First-principles data

Crystal & Space group & Theory & Result \\
\hline
BaAsN & C2/m & r2SCAN+rVV10 & magnitude of the As quadrupole coupling constant 184 MHz; max. NQR freq. (As) 92.6 MHz; EFG V$_{zz}$ (N) -8.81 ×10²¹ V/m²; η$_{Q}$(N) 0.17; magnitude of the N quadrupole coupling constant 4.36 MHz; max. NQR freq. (N) 3.45 MHz \\
CsNaNpF6 & P-31c & r2SCAN+U & magnetic moment per atom 0.33 μB/atom \\
Sr$_{2}$RhInN & P4/mmm & r2SCAN meta-GGA & DOS at the Fermi level 0.65 per eV per atom \\
Ni$_{9}$Ga$_{2}$Ge & P4/mmm & r2SCAN meta-GGA & mean Bader atomic volume of nickel 11.0 Å³; mean Bader atomic volume of gallium 10.9 Å³; mean Bader atomic volume of germanium 12.3 Å³ \\
Ba(SCN)Cl·H$_{2}$O & Pnma & r2SCAN+rVV10 shifted to the HSE06 gap & optical absorption edge at 1 μm⁻¹ (direct transitions only) 6.21 eV; calculated optical absorption onset relative to E$_{g}$ 0.08 eV; optical absorption edge at 10 μm⁻¹ (direct transitions only) 6.23 eV; absorption coefficient at 589 nm from direct transitions 0.00 per μm; photovoltaic efficiency limit of a 0.5 μm film from direct optical transitions 0.0 % \\
C16H16Np & P21/c & r2SCAN+rVV10 & formation energy relative to the convex hull 167 meV atom⁻¹; cohesive energy per atom 5.05 eV/atom; density 2.41 g/cm³; ΔH$_{f}$ (incl. SOC) -0.030 eV/atom \\
SrPt$_{5}$P$_{2}$ & Immm & r2SCAN meta-GGA & Sr 4d contribution to N(E$_{F}$) in states per eV per Sr atom 0.27; Pt 5d contribution to N(E$_{F}$) in states per eV per Pt atom 0.58; P 3p contribution to N(E$_{F}$) in states per eV per P atom 0.52 \\
WMoBeB & Amm2 & r2SCAN meta-GGA & EFG V$_{zz}$ (Be) 0.07 ×10²¹ V/m²; η$_{Q}$(Be) 0.10; magnitude of the Be quadrupole coupling constant 0.089 MHz; max. NQR freq. (Be) 0.045 MHz; EFG V$_{zz}$ (B) 0.09 ×10²¹ V/m²; η$_{Q}$(B) 0.54 \\